{"formula": "Ba2BiO2(PO4)", "sg": "Cmc21", "case": "element: O, temperature: 1200, vacancies: 0", "xc": "PET-MAD corrected by r²SCAN, by classical dynamics", "remark": "an upper limit", "log₁₀ D*_O (1200 K, perfect crystal, MD with DFT-corrected potential, value or upper limit) [cm²/s]": -7.33, "log₁₀ σ_O (ionic, 1200 K, perfect crystal, MD with DFT-corrected potential, value or upper limit) [S/cm]": -1.73}